Calculated properties

r2SCAN gives a Zn atom (bonded to 4 O at 1.94 to 2.01 Å) in amorphous In-Zn-O with In:Zn = 2:1 (quenched structure 3, no defects) (remark: such values missed their lab check; a learned potential made the glass) a ⁶⁷Zn quadrupolar coupling constant C_Q of 7.4 MHz and an EFG asymmetry parameter η of 0.69. RPBE//rev-vdW-DF2 predicts that HCOOH* → COOH* + H* on Ru(10-15) with 1.2 chd per nm² (1.69 nm² cell, chd: 1,3-cyclohexadiene) (remark: the clean surface was searched harder than the layer; the saddle is mainly another motion than the bond's breaking; the clean surface's cell may differ in width; the clean surface's value is doubtful) has a transition-state energy relative to that on the clean surface, both referenced to the gas phase of 0.13 eV. r2SCAN+rVV10 on rev-vdW-DF2 geometries gives an ordered monolayer of the carboxylic acid C8H8O2 (R-COOH → RCOO* + H*, R = benzyl, H* on a surface anion) on bare rutile TiO2(110) (2.61 × 10¹⁴ molecules/cm², 1 per cell) (remark: not checked against measurements; sensitive to the slab's thickness) an average reaction energy per adsorbate (uncoated surface and gas as reference, negative = favourable) of -2.47 eV. HSE06 on r2SCAN geometries gives an O atom (bonded to 1 In and 2 Ga; 2.77 Å from the defect) at an O vacancy with one H 3.7 Å away (charge -1; as H on metal; the missing O was bonded to 1 In and 2 Ga; the metals nearest to the vacant site are In at 1.5 Å, In at 2.0 Å, In at 2.4 Å, In at 3.3 Å and Ga at 3.3 Å) in amorphous In-Ga-O with In:Ga = 1:1 (remark: such values missed their lab check; a learned potential made the glass; it may ionize in a larger cell; metals trap two of the electrons, and in HSE06 such forms are almost never as stable as charge +1) a ¹⁷O quadrupole coupling C_Q (eQV_zz/h) of 3.90 MHz. r2SCAN gives an O atom (bonded to 1 In and 2 Ga at 1.84 to 2.24 Å) in amorphous 1:4:1 indium-gallium-zinc oxide (quenched structure 8, no defects) (remark: such values missed their lab check; a learned potential made the glass) a ¹⁷O quadrupole coupling C_Q (eQV_zz/h) of 4.15 MHz and an EFG asymmetry parameter η of 0.24. B3LYP-D4/C-PCM with no outer waters predicts that aqueous [Rh(NH3)(OH)(H2O)4]²⁺ (octahedral, singlet) has an O–H bond length of the H with the most positive partial charge of 0.975 angstrom, a zero-point energy of 408.2 kJ/mol and a co-ordination number of the rhodium centre of 6. PBE0-D3(BJ)/SMD//B3LYP-D4 with no outer waters gives the conversion of aqueous [Bi(CH3N5)(OH)(H2O)5]²⁺ to [Bi(CH3N5)2(OH)2(H2O)]⁺ with uptake of one CH2N5⁻ and loss of 3 H2O (ligand, in any protonation state: 5-aminotetrazolate) (remark: the same calculation in ωB97M-V/SMD missed its lab check; the method's mean absolute error on like measurements is 10.0 log units) a log10 of the stability constant at 25 °C of 10.5. RPBE on r2SCAN geometries predicts that zirconium diffusion via vacancies in RuTi (Pm-3m) (on the Ti sublattice, in a pair with one Ti vacancy) (remark: not checked against measurements) has a vacancy–solute binding energy, positive for attraction of 0.14 eV. r2SCAN predicts that interstitial Ga near the interface of amorphous HfO2 on amorphous In3GaZn2O8 (3.5 Å into the amorphous HfO2 from interface 1, bonded to 5 O at charge +3, bonded to 1 Hf + 3 O at charge +1) (remark: one site in one model; shallow levels aren't counted) has a stable defect charge from VBM to CBM of amorphous In3GaZn2O8 of 3 e. r2SCAN predicts that polar orthorhombic ZrO2 (space group 29) with cation-site Lu at 6.25% and compensating O vacancies on 1.56% of the O sublattice ((111) epitaxial film, biaxial strain of +2%, alloy modelled by one Zr30Lu2O63 SQS, spatially uniform switching where the spacer layers turn polar and the polar layers turn into spacers) (remark: not checked against measurements) has a polarization switching barrier of 15.5 meV per formula unit, an energy of the switched state relative to the initial state, with the dopant sites unchanged of 5.8 meV per formula unit and a switched charge density along c divided by two (Ps) of 39.2 μC/cm2. ωB97X-D3(BJ) predicts that an intermediate in the gas-phase ligand-exchange reaction ReF6 + AlI3 → ReF5I + AlFI2 (doublet, old and new bonds simultaneously present) has an Al-F bond distance (bond that forms during the reaction) of 1.75 angstrom and a Mayer bond order (MBO) of the Al–F bond created during the reaction of 0.73. r2SCAN+rVV10//rev-vdW-DF2 gives SiCl4(ads) → SiCl3(ads) + Cl(ads) on Si-terminated IrSi(011), axes b < a < c, at an P precoverage of 10.2 nm⁻² (in-plane cell area 1.57 nm²) (remark: not checked against measurements; the surface itself rearranges; the layer rearranges into a higher form than its reference, and a lower one may exist; an adsorbed state may be short-lived) a reaction energy at infinite separation of the adsorbed species of 0.24 eV. HSE06-D3(BJ)//r2SCAN+rVV10 gives the reaction Cu(NH2)2* → Cu vacancy + Cu(NH2)2(g) at a top Cu atom (originally bonded to 4 Cl) on CuCl2(001) (1.67 nm² cell) (remark: not checked against measurements; a lower magnetic state may exist; another spin state is close in energy; its electronic state is in doubt) an E_des of the etch product of 3.84 eV. rev-vdW-DF2//r2SCAN+rVV10 gives InMe3 adsorbed on bare zinc-blende ZnS(110) (adsorbed as the whole molecule, 0.82 per square nanometre) (remark: the same calculation in r2SCAN+rVV10 missed its lab check) an adsorption energy, defined as E(adsorbate/surface) − E(surface) − E(free adsorbate) of -0.87 eV. r2SCAN+rVV10 gives the reaction Zr* + 4 F* + DME(g) → Zr vacancy + ZrF4(DME)(g) (DME = 1,2-dimethoxyethane) at a top Zr atom (originally bonded to 6 F; already out on the surface, 6.4 Å from its lattice site) on fluorinated m-ZrO2(-111) with 18.0 F/nm² (reconstructed surface, 1.33 nm² cell) (remark: not checked against measurements; the surface has many rebuilt forms, and lower ones may exist; the surface is metastable, as it has a lower form) an overall reaction energy per removed atom of 1.10 eV. transition-state theory on CCSD(T)//PBE0-D3(BJ) gives the gas-phase reaction Sc(OMe)3 + NH3 → Sc(NH2)(OMe)2 + MeOH (remark: not checked against measurements; the saddle lies below the separated products; the reactants first form a complex; the barrier from the reactants' complex may be much higher) a log10 of the reaction frequency per molecule (s⁻¹) in 100 Pa of co-reactant at 200 °C of -0.4. HSE06 predicts that S on O's site in α-Al2O3 (R-3c) (charge +1, spin 1/2, about C2 symmetry, nucleus: O with 4 Al at 1.87 to 2.00 Å, 2.67 Å from the atom with the most spin, mean of 2 alike) (remark: this charge is never the stable one) has an isotropic ¹⁷O hyperfine constant A_iso of -7.92 MHz, an anisotropic ¹⁷O hyperfine coupling constant b (A∥ = a + 2b) of -6.94 MHz, a ¹⁷O NQCC of 2.53 MHz, an EFG asymmetry parameter η of 0.24, an integrated spin magnetization in the atom's Voronoi volume of 0.039 electrons and an atomic s spin population ρs (PAW sphere) of 0.001 electrons. RPBE-D3//r2SCAN+rVV10 predicts that GaN(10-10) with one NH2 on each top Ga and one H on each top N, with adsorbed PH3 (adsorbed as the whole molecule, 1.01 per square nanometre) (remark: not checked against measurements) has an adsorption energy, defined as E(adsorbate/surface) − E(surface) − E(free adsorbate) of -0.26 eV. r2SCAN+rVV10 gives the band of the rock of CH2 bonded to C and N (mixed with the rock of CH3 bonded to C; rock of CH3 bonded to N; the higher in wavenumber of 2 such; one mode per cell) at the reacting site before the step O-H* + (O)2Hf(NEtMe)2* → (O)3Hf(NEtMe)* + HNEtMe (earlier: Hf(NEtMe)4 binds at O-H and loses NEtMe as HNEtMe, then the grafted group loses NEtMe as HNEtMe to another O-H) on amorphous SiO2 with a surface OH density of 4.1 nm⁻² (in-plane cell area of 1.5 nm²) (remark: such values missed their lab check in r2SCAN+rVV10; one small patch, and a learned potential made the glass) a band position (harmonic approximation) of 1165 cm^-1. HSE06 gives an H interstitial near the interface of pseudomorphic Al0.5Ga0.5N with GaN(0001) (2.4 Å into the Al0.5Ga0.5N from interface 1, the Ga face, (0001), of GaN against Al0.5Ga0.5N, bonded to 1 N at charge +1, bonded to 1 Al + 2 Ga at charge -1) (remark: one site in one model) a net magnetic moment (spin only) in charge state +1 of 0.00 Bohr magnetons, a shortest bond length of the H atom, to N, charge state +1 of 1.006 angstrom and a partial charge of the hydrogen atom from intrinsic atomic orbitals, charge state +1 of 0.24 e. HSE06 predicts that the Si_2Ge≡Ge• dangling bond with added F, near the SiO2/relaxed Si0.5Ge0.5(001) interface (at a depth of 0.5 Å in the Si0.5Ge0.5 from interface 2) (remark: one site in one model; the site was built around H, so may be tight; a lower structure may be missing; not checked against measurements) has an energy required to remove the F atom to a free neutral atom at fixed defect charge 0 of 4.80 eV, a binding energy relative to an isolated F atom (positive if bound) with the Fermi level at the valence band maximum of Si0.5Ge0.5 of 4.80 eV, an E_bind(F) (isolated-atom reference, exothermic positive, EF at midgap of Si0.5Ge0.5) of 4.47 eV and a binding energy with respect to free atomic fluorine for a Fermi level at the Si0.5Ge0.5 conduction-band edge (positive means favourable) of 4.01 eV. HISS gives P vacancy near the interface of coherently strained In0.5Ga0.5As on InP(001) (in InP, 5.2 Å from interface 1, bonded to 4 In atoms) (remark: one site in one model; one charge is only metastable; the same calculation in HSE06 missed its lab check) a thermodynamic charge transition level ε(+3/+1) referenced to the In0.5Ga0.5As valence band maximum of -0.05 eV, a thermodynamic charge transition level ε(+2/+1) referenced to the In0.5Ga0.5As valence band maximum of -0.21 eV and a thermodynamic charge transition level ε(+1/0) referenced to the In0.5Ga0.5As valence band maximum of 0.90 eV. HSE06 at r2SCAN's lattice gives Sb on Si's site next to interstitial O in zinc-blende SiGe (F-43m) (an ordered alloy, charge -1, Cs symmetry, local vibrational mode: the 2nd highest of 8) a harmonic mode frequency ω (64-site supercell, Brillouin zone sampled at one point) of 556 cm^-1. PW6B95-D3(BJ)//ωB97X-D3(BJ) gives the gas-phase reaction MoH2Cp2 + C6H5OH → MoH2(OC6H5)Cp + CpH (second reactant: a molecular model of a phenolic hydroxyl; surface modeled: an oxidised carbon mask, or a resist) (remark: not checked against measurements) a ΔrH(298 K) of 152.5 kJ/mol. r2SCAN predicts that an O atom (bonded to 3 In and 1 Zn; 2.38 Å from the defect) at interstitial H (charge -1; as a hydroxyl; nearest metals Zn at 2.3 Å, In at 2.5 Å, Ga at 2.8 Å, In at 3.0 Å and Zn at 3.2 Å) in amorphous 5:1:6 indium-gallium-zinc oxide (remark: not checked against measurements; a learned potential made the glass; it may ionize in a larger cell; metals trap two of the electrons, and in HSE06 such forms are almost never as stable as charge +1; includes a lasting rearrangement of the glass; without the cell's charged background, about 0.2 eV higher per unit of positive charge; with the core hole its sign may differ) has an initial-state O 1s binding energy relative to the average for oxygen in the defect-free film of 0.00 eV and an initial-state chemical shift of the O 1s XPS binding energy from the same atom's defect-free value of -0.12 eV. r2SCAN on HSE06 geometries gives the S_O-Va_O associate in monoclinic HfO2 (charge +1, spin 1/2, on the O site with 3 Hf at a mean 2.08 Å and the O site with 3 Hf at a mean 2.08 Å, about C1 symmetry, nucleus: Hf with 6 O at 2.03 to 2.28 Å and 1 S at 2.50 Å, 5.95 Å from the atom with the most spin) an integrated spin magnetization in the atom's Voronoi volume of 0.027 electrons. r2SCAN+rVV10 with HSE06 band edges gives a Br-on-As substitution in ordered AlSb0.75As0.25 (P-43m, no. 215) (atomically ordered alloy, growth limit most favourable to defect formation, bromine and arsenic chemical potentials of -1.66 and -1.22 eV, respectively, measured from the elements) (remark: not checked against measurements) a formation energy (charge +2, Fermi level at VBM) of 0.48 eV, a formation energy (charge +1, Fermi level at VBM) of 1.56 eV, a formation energy (charge -2, Fermi level at VBM) of 6.08 eV and an energy of defect formation with the Fermi level at the gap centre of 1.90 eV. r2SCAN on r2SCAN+rVV10 geometries predicts that a surface Si atom (bonded to 4 Ni and Si, and to N of the adsorbate; 0.1 Å above the adsorbate-free surface's top heavy atom; one of 2 alike) beside intact adsorbed ZrCp(NMe2)3 on bare NiSi(010), in the setting Pnma, whose b is the shortest axis (coverage 0.44 per nm²) (remark: the thin slab distorts; the surface is metastable, as it has a lower form; partly dissociated, with a bond stretched by over 18%) has a ground-state q_Bader(Si) of 0.86 e and a Bader charge on Si in the core-hole state, including the charge of the hole of 0.12 e. HSE06 on r2SCAN+rVV10 geometries predicts that ZrO2 in the tetragonal P42/nmc structure with Ga replacing 6.25% of the cations, charge-balanced by vacancies on 1.56% of the O sites (εxx = εyy = +2% referred to the polar phase's (111) plane, this phase's own lowest-energy orientation, one SQS realization, Zr30Ga2O63) (remark: not checked against measurements; the tetragonal cell is distorted, and is tetragonal only on average) has a ΔE_HOMO relative to the polar Pca2_1 film, aligned at the anions of -0.13 eV and a ΔEC relative to the polar Pca21 film (aligned at the anions) of 0.25 eV. r2SCAN+rVV10 gives a Hf atom (bonded to 3 N and H, and to 2 N of the surface) of adsorbed HfCp(NMe2)3 (with a ligand detached from its metal) on bare AlN(10-10) (coverage 0.59 per nm²) (remark: partly dissociated, with a bond stretched by over 18%; at best metastable, as a reacted form is lower) a Hf-N bond length (min) of 2.05 angstrom, a max. Hf-N bond distance of 2.27 angstrom, a Hf–H bond length of 2.34 angstrom, a minimum adsorbate–substrate bond length d(Hf–N) of 2.18 angstrom, a d_max(Hf–N) to the surface of 2.37 angstrom and a height relative to the topmost heavy atom of the surface before adsorption of 1.8 angstrom. HISS gives the Zn_Si-C_i associate in diamond cubic Si (μ_tot(q = 0) = 0 μB, μ_tot(q = -1) = 1 μB, q = 0 in a metastable atomic configuration) (remark: the same atoms are lower as another defect; this method missed its lab check) a transition level ε(0/-) measured from the VBM of 0.63 eV and a transition level ε(0/-) measured down from the CBM of 0.80 eV. HSE06 predicts that Tc_Mg in rock-salt MgO (charge +3, spin 1, about D4h symmetry, nucleus: Mg with 6 O at 2.03 to 2.18 Å, 3.06 Å from the atom with the most spin, mean of 8 alike) has a ²⁵Mg quadrupolar coupling constant CQ of -2.85 MHz, an EFG asymmetry parameter η of 0.55, an integrated spin magnetization in the atom's Voronoi volume of 0.003 electrons and an atomic s spin population ρs (PAW sphere) of 0.001 electrons.